Task: estimate the DFT-r2SCAN result for V2C [Pbcn].
Answer: elongation ratio of the Wulff shape 1, flatness of the Wulff construction 1.03, percentage of total facet area from the dominant form in the equilibrium morphology 32 %, average surface energy γ_avg of the Wulff particle 3.16 J m⁻², energy of formation for a particle 5 nanometres in size -0.294 eV per atom and particle sphericity from the Wulff construction 0.95

Q: What does DFT-r2SCAN give for tetragonal intermetallic Ti₅Mn₄In [P4/mmm, No. 123]?
A: The elongation ratio of the Wulff shape is 1 and the flatness of the Wulff construction is 1.25.

Task: estimate the DFT-r2SCAN result for tetragonal SeSiY₂ [I4₁/amd, No. 141].
Answer: elongation ratio of the Wulff shape 1.01, flatness of the Wulff construction 1, average surface energy γ_avg of the Wulff particle 0.76 J m⁻², energy of formation for a particle 5 nanometres in size -1.357 eV per atom, particle sphericity from the Wulff construction 0.83 and contribution of {001} to the surface area of the equilibrium crystal shape (ECS) 30.3 %

Q: What does DFT-r2SCAN give for Dy3Pt7Ge4 [C2/m]?
A: The elongation ratio of the Wulff shape is 1.03, the flatness of the Wulff construction is 1.08, the percentage of total facet area from the dominant form in the equilibrium morphology is 25.3 %, the average surface energy γ_avg of the Wulff particle is 1.23 J m⁻², the energy of formation for a particle 5 nanometres in size is -0.848 eV per atom and the particle sphericity from the Wulff construction is 0.94.

Q: What does DFT-r2SCAN give for orthorhombic intermetallic Zr₂CrFe₃ [Amm2, No. 38]?
A: The elongation ratio of the Wulff shape is 1.04, the flatness of the Wulff construction is 1.01, the average surface energy γ_avg of the Wulff particle is 2.277 J m⁻², the energy of formation for a particle 5 nanometres in size is 0.178 eV per atom and the particle sphericity from the Wulff construction is 0.97.

Task: estimate the r²SCAN+rVV10 result for tetragonal ordered Mg₀.₄Cd₀.₆Se [I4̄m2, No. 119].
Answer: elongation ratio of the Wulff shape 1, flatness of the Wulff construction 1.04, percentage of total facet area from the dominant form in the equilibrium morphology 62 %, average surface energy γ_avg of the Wulff particle 0.54 J m⁻², energy of formation for a particle 5 nanometres in size -0.891 eV per atom and particle sphericity from the Wulff construction 0.91

Q: What does DFT-r2SCAN give for monoclinic Sr₂TaN₃ (strontium tantalum nitride) [C2/c, No. 15]?
A: The elongation ratio of the Wulff shape is 1.21, the flatness of the Wulff construction is 1.24, the percentage of total facet area from the dominant form in the equilibrium morphology is 39 %, the average surface energy γ_avg of the Wulff particle is 0.985 J m⁻², the energy of formation for a particle 5 nanometres in size is -1.203 eV per atom and the particle sphericity from the Wulff construction is 0.85.

Q: What does DFT-r2SCAN give for orthorhombic intermetallic Y₃Au₄Ga₄ [Immm, No. 71]?
A: The elongation ratio of the Wulff shape is 1.06, the flatness of the Wulff construction is 1.194, the average surface energy γ_avg of the Wulff particle is 1.11 J m⁻², the energy of formation for a particle 5 nanometres in size is -0.593 eV per atom and the particle sphericity from the Wulff construction is 0.93.

Task: estimate the DFT-r2SCAN result for orthorhombic intermetallic YZr₂Ga [Cmcm, No. 63].
Answer: elongation ratio of the Wulff shape 1.03, flatness of the Wulff construction 1.49, percentage of total facet area from the dominant form in the equilibrium morphology 36 %, average surface energy γ_avg of the Wulff particle 1.24 J m⁻², energy of formation for a particle 5 nanometres in size -0.113 eV per atom and particle sphericity from the Wulff construction 0.89

Q: What does DFT-r2SCAN give for orthorhombic CuGeSi₃Zr₂ [Cmcm, No. 63]?
A: The elongation ratio of the Wulff shape is 1.01, the flatness of the Wulff construction is 1.058, the percentage of total facet area from the dominant form in the equilibrium morphology is 18 %, the average surface energy γ_avg of the Wulff particle is 1.67 J m⁻², the energy of formation for a particle 5 nanometres in size is -0.372 eV per atom and the particle sphericity from the Wulff construction is 0.95.

Q: What does DFT-r2SCAN give for orthorhombic NSiTi₃ [Cmcm, No. 63]?
A: The elongation ratio of the Wulff shape is 1.18, the flatness of the Wulff construction is 1.02, the percentage of total facet area from the dominant form in the equilibrium morphology is 53 %, the average surface energy γ_avg of the Wulff particle is 2.168 J m⁻², the energy of formation for a particle 5 nanometres in size is -1.057 eV per atom and the particle sphericity from the Wulff construction is 0.90.

Task: estimate the DFT-r2SCAN result for tetragonal intermetallic Ti₃NiZn₂ [P4mm, No. 99].
Answer: elongation ratio of the Wulff shape 1, flatness of the Wulff construction 1.02, percentage of total facet area from the dominant form in the equilibrium morphology 36.4 %, average surface energy γ_avg of the Wulff particle 1.91 J m⁻², energy of formation for a particle 5 nanometres in size -0.042 eV per atom and particle sphericity from the Wulff construction 0.94

Q: What does DFT-r2SCAN give for tetragonal HfTaN (hafnium tantalum nitride) [P4/nmm, No. 129]?
A: The elongation ratio of the Wulff shape is 1, the flatness of the Wulff construction is 1.058, the percentage of total facet area from the dominant form in the equilibrium morphology is 43 %, the average surface energy γ_avg of the Wulff particle is 2.12 J m⁻², the energy of formation for a particle 5 nanometres in size is -0.978 eV per atom and the particle sphericity from the Wulff construction is 0.87.

Task: estimate the DFT-r2SCAN result for monoclinic Cu₂TiTe₃ (copper titanium telluride) [C2/m, No. 12].
Answer: elongation ratio of the Wulff shape 1.18, flatness of the Wulff construction 2.66, percentage of total facet area from the dominant form in the equilibrium morphology 56 %, average surface energy γ_avg of the Wulff particle 0.236 J m⁻², energy of formation for a particle 5 nanometres in size -0.432 eV per atom and particle sphericity from the Wulff construction 0.71

Task: estimate the DFT-r2SCAN result for tetragonal Hf₃P (hafnium phosphide) [I4̄, No. 82].
Answer: elongation ratio of the Wulff shape 1.02, flatness of the Wulff construction 1, percentage of total facet area from the dominant form in the equilibrium morphology 12 %, average surface energy γ_avg of the Wulff particle 2.07 J m⁻², energy of formation for a particle 5 nanometres in size -0.550 eV per atom and particle sphericity from the Wulff construction 0.99

Task: estimate the r²SCAN+rVV10 result for trigonal HHfN₂Zr₂ [P3̄m1, No. 164].
Answer: elongation ratio of the Wulff shape 1, flatness of the Wulff construction 1.225, percentage of total facet area from the dominant form in the equilibrium morphology 46 %, average surface energy γ_avg of the Wulff particle 1.88 J m⁻², energy of formation for a particle 5 nanometres in size -1.321 eV per atom and particle sphericity from the Wulff construction 0.88

Q: What does r²SCAN+rVV10 give for tetragonal Dy₅Ni₂Sb (dysprosium nickel antimonide) [I4/mcm, No. 140]?
A: The elongation ratio of the Wulff shape is 1, the flatness of the Wulff construction is 1.12, the percentage of total facet area from the dominant form in the equilibrium morphology is 20.2 %, the average surface energy γ_avg of the Wulff particle is 1.27 J m⁻², the energy of formation for a particle 5 nanometres in size is -0.368 eV per atom and the particle sphericity from the Wulff construction is 0.97.

Q: What does DFT-r2SCAN give for cubic intermetallic Nb₆PtAu [Pm3̄, No. 200]?
A: The elongation ratio of the Wulff shape is 1, the flatness of the Wulff construction is 1, the percentage of total facet area from the dominant form in the equilibrium morphology is 45.4 %, the average surface energy γ_avg of the Wulff particle is 2.45 J m⁻², the energy of formation for a particle 5 nanometres in size is 0.031 eV per atom and the particle sphericity from the Wulff construction is 0.98.

Task: estimate the r²SCAN+rVV10 result for tetragonal As₂CuIn₃Se₂ [P4̄m2, No. 115].
Answer: elongation ratio of the Wulff shape 1, flatness of the Wulff construction 1.753, percentage of total facet area from the dominant form in the equilibrium morphology 41 %, average surface energy γ_avg of the Wulff particle 0.56 J m⁻², energy of formation for a particle 5 nanometres in size -0.312 eV per atom and particle sphericity from the Wulff construction 0.87

Q: What does DFT-r2SCAN give for orthorhombic intermetallic Ti₂Pd₃ [Cmcm, No. 63]?
A: The elongation ratio of the Wulff shape is 1.05, the flatness of the Wulff construction is 1, the percentage of total facet area from the dominant form in the equilibrium morphology is 27 %, the average surface energy γ_avg of the Wulff particle is 1.84 J m⁻², the energy of formation for a particle 5 nanometres in size is -0.390 eV per atom and the particle sphericity from the Wulff construction is 0.94.

Q: What does DFT-r2SCAN give for monoclinic NiIr₃O₆ (nickel iridium oxide) [P2/m, No. 10]?
A: The elongation ratio of the Wulff shape is 1.18, the flatness of the Wulff construction is 1.128, the average surface energy γ_avg of the Wulff particle is 1.48 J m⁻² and the energy of formation for a particle 5 nanometres in size is -0.661 eV per atom.

Q: What does r²SCAN+rVV10 give for monoclinic La₄CuO₇ (lanthanum copper oxide) [C2/m, No. 12]?
A: The elongation ratio of the Wulff shape is 1.1, the flatness of the Wulff construction is 1.1, the percentage of total facet area from the dominant form in the equilibrium morphology is 50 %, the average surface energy γ_avg of the Wulff particle is 1.041 J m⁻² and the energy of formation for a particle 5 nanometres in size is -3.135 eV per atom.

Q: What does DFT-r2SCAN give for B1 HfN?
A: The elongation ratio of the Wulff shape is 1, the flatness of the Wulff construction is 1, the percentage of total facet area from the dominant form in the equilibrium morphology is 67.1 %, the average surface energy γ_avg of the Wulff particle is 1.78 J m⁻², the energy of formation for a particle 5 nanometres in size is -1.703 eV per atom and the particle sphericity from the Wulff construction is 0.87.

Q: What does r²SCAN+rVV10 give for tetragonal CuK₅O₂S [P4/mmm, No. 123]?
A: The elongation ratio of the Wulff shape is 1.29, the flatness of the Wulff construction is 1, the percentage of total facet area from the dominant form in the equilibrium morphology is 59 %, the average surface energy γ_avg of the Wulff particle is 0.39 J m⁻², the energy of formation for a particle 5 nanometres in size is -1.149 eV per atom and the particle sphericity from the Wulff construction is 0.888.

Task: estimate the r²SCAN+rVV10 result for hexagonal intermetallic CaZn₅ [P6/mmm, No. 191].
Answer: elongation ratio of the Wulff shape 1.14, flatness of the Wulff construction 1, percentage of total facet area from the dominant form in the equilibrium morphology 39 %, average surface energy γ_avg of the Wulff particle 1.25 J m⁻², energy of formation for a particle 5 nanometres in size -0.098 eV per atom and particle sphericity from the Wulff construction 0.97

Q: What does DFT-r2SCAN give for monoclinic As₅SSc₆ [C2/m, No. 12]?
A: The elongation ratio of the Wulff shape is 1, the flatness of the Wulff construction is 1, the average surface energy γ_avg of the Wulff particle is 0.71 J m⁻², the energy of formation for a particle 5 nanometres in size is -1.574 eV per atom and the particle sphericity from the Wulff construction is 0.81.

Task: estimate the DFT-r2SCAN result for trigonal CO₂Ti₆ [P3̄1m, No. 162].
Answer: elongation ratio of the Wulff shape 1.02, flatness of the Wulff construction 1, percentage of total facet area from the dominant form in the equilibrium morphology 32 %, average surface energy γ_avg of the Wulff particle 2.03 J m⁻², energy of formation for a particle 5 nanometres in size -1.343 eV per atom and particle sphericity from the Wulff construction 0.96

Task: estimate the DFT-r2SCAN result for orthorhombic Ti₆Ge₅ (titanium germanide) [Ibam, No. 72].
Answer: elongation ratio of the Wulff shape 1.07, flatness of the Wulff construction 1.031, percentage of total facet area from the dominant form in the equilibrium morphology 21 %, average surface energy γ_avg of the Wulff particle 1.72 J m⁻², energy of formation for a particle 5 nanometres in size -0.494 eV per atom and particle sphericity from the Wulff construction 0.95

Task: estimate the r²SCAN+rVV10 result for cubic ordered In₀.₇₅Ga₀.₂₅P [P4̄3m, No. 215].
Answer: elongation ratio of the Wulff shape 1, flatness of the Wulff construction 1, average surface energy γ_avg of the Wulff particle 0.87 J m⁻², energy of formation for a particle 5 nanometres in size -0.198 eV per atom and particle sphericity from the Wulff construction 0.911

Q: What does r²SCAN+rVV10 give for KAg2AsO4 [I-42m]?
A: The elongation ratio of the Wulff shape is 1, the flatness of the Wulff construction is 1.17, the percentage of total facet area from the dominant form in the equilibrium morphology is 63 %, the average surface energy γ_avg of the Wulff particle is 0.54 J m⁻², the energy of formation for a particle 5 nanometres in size is -1.108 eV per atom and the particle sphericity from the Wulff construction is 0.90.

In the lab, SiO2 (phase not stated) shows a mean surface energy of 0.2577 J/m² (powder, filler surface in air, sum of dispersion and polar components, gravimetric wetting measurement).
Task: estimate the DFT-r2SCAN result for SiO2 [Ibam] (remark: with most of the surface rearranged).
Answer: elongation ratio of the Wulff shape 1.042, flatness of the Wulff construction 1.25, percentage of total facet area from the dominant form in the equilibrium morphology 32 %, average surface energy γ_avg of the Wulff particle 1.71 J m⁻² and energy of formation for a particle 5 nanometres in size -2.831 eV per atom

Q: What does DFT-r2SCAN give for orthorhombic O₈PW₂ [P2₁2₁2₁, No. 19] (remark: with most of the surface rearranged)?
A: The elongation ratio of the Wulff shape is 1.01, the flatness of the Wulff construction is 1.105, the percentage of total facet area from the dominant form in the equilibrium morphology is 28 %, the average surface energy γ_avg of the Wulff particle is 1.13 J m⁻², the energy of formation for a particle 5 nanometres in size is -2.220 eV per atom and the particle sphericity from the Wulff construction is 0.95.